We ran CHGNet 0.3.0 (machine-learned potential) on the (110) surface of Sr2V2O7 (space group C2/m) (11.8 Å film) and found that its E_surf is 0.42 J/m^2.

We ran HSE06 on Ca2ScO3(001) surface (space group Immm) (slab thickness = 19.7 Å) (remark: doubtful: it includes the strain energy of another functional's geometry) and found that its E_surf is 0.51 J/m^2.

When the (110) surface of TaCo4Al5 (space group P4/mmm) (4.0 Å film) is calculated with HSE06 (remark: doubtful: it includes the strain energy of another functional's geometry), the E_surf is 2.42 J/m^2.

When Au6CuIn2(001) surface (space group P42/mnm) (slab thickness = 8.0 Å) is calculated with r²SCAN, the E_surf is 1.02 J/m^2.

When YFe4Ge2(100) surface (space group P42/mnm) (slab thickness = 7.1 Å) is calculated with HSE06 (remark: doubtful: it includes the strain energy of another functional's geometry), the E_surf is 1.78 J/m^2.

When SrFeO2Cl(110) surface (space group C2/m) (slab thickness = 10.8 Å) is calculated with r²SCAN+rVV10 (remark: not the ground state; doubtful: it includes the strain energy of another functional's geometry), the E_surf is 0.88 J/m^2.

When the (100) surface of TiIrAu (space group C2/m) (17.4 Å film) is calculated with HSE06 (remark: doubtful: it includes the strain energy of another functional's geometry), the E_surf is 2.01 J/m^2.

We ran BLYP on WFe2Al(110) surface (space group P4/mmm) (slab thickness = 8.1 Å) (remark: doubtful: it includes the strain energy of another functional's geometry) and found that its E_surf is 1.76 J/m^2.

When the (110) surface of Sc5Ru4Ga (space group P4/mmm) (9.1 Å film) is calculated with r²SCAN+rVV10, the E_surf is 2.16 J/m^2.

We ran HSE06 on Zr3Ag5(110) surface (space group P4/mmm) (slab thickness = 11.8 Å) (remark: doubtful: it includes the strain energy of another functional's geometry) and found that its E_surf is 1.27 J/m^2.

When Co4Pt(110) surface (space group I4/m) (slab thickness = 4.0 Å) is calculated with PET-OMat-S (machine-learned potential), the E_surf is 2.54 J/m^2.

When CuNiO2(100) surface (space group C2/m) (slab thickness = 12.1 Å) is calculated with LDA (remark: doubtful: it includes the strain energy of another functional's geometry), the E_surf is 0.95 J/m^2.

We ran r²SCAN+SOC on BaCaZnBi2(100) surface (space group Cmc21) (slab thickness = 7.1 Å) (remark: doubtful: it includes the strain energy of another functional's geometry) and found that its E_surf is 0.63 J/m^2.

We ran r²SCAN+rVV10 on La2CrAl3(10-10) surface (space group P63/mmc) (slab thickness = 14.8 Å) (remark: doubtful: it includes the strain energy of another functional's geometry) and found that its E_surf is 1.19 J/m^2.

We ran r²SCAN+rVV10 on MnFeB2(010) surface (space group Amm2) (slab thickness = 5.8 Å) and found that its E_surf is 3.60 J/m^2.

When MgHg2ZnS4(11-20) surface (space group R3m) (slab thickness = 4.0 Å) is calculated with PBEsol, the E_surf is 0.26 J/m^2.

We ran SOGGA on HfPtPdCu(100) surface (space group I-4m2) (slab thickness = 9.9 Å) (remark: doubtful: it includes the strain energy of another functional's geometry) and found that its E_surf is 2.49 J/m^2.

We ran LDA on the (001) surface of RbSrCl3 (space group Pnma) (15.2 Å film) (remark: doubtful: it includes the strain energy of another functional's geometry) and found that its E_surf is 0.33 J/m^2.

We ran PBEsol on Ta6VFe(100) surface (space group I4/mmm) (slab thickness = 8.9 Å) and found that its E_surf is 2.67 J/m^2.

When SrHN(110) surface (space group I4mm) (slab thickness = 7.9 Å) is calculated with rev-vdW-DF2 (remark: doubtful: it includes the strain energy of another functional's geometry), the E_surf is 0.34 J/m^2.

We ran optB88-vdW on the (100) surface of Ni2CuIn (space group I4/mmm) (7.7 Å film) and found that its E_surf is 1.70 J/m^2.

We ran r²SCAN+D3(BJ) on BaSnS3(001) surface (space group Pnma) (slab thickness = 14.5 Å) and found that its E_surf is 0.77 J/m^2.

When Hg2SiS4(100) surface (space group I-42m) (slab thickness = 8.7 Å) is calculated with r²SCAN, the E_surf is 0.18 J/m^2.

When SrCuMnSe3(110) surface (space group Cmcm) (slab thickness = 11.2 Å) is calculated with HSE06 (remark: doubtful: it includes the strain energy of another functional's geometry), the E_surf is 0.35 J/m^2.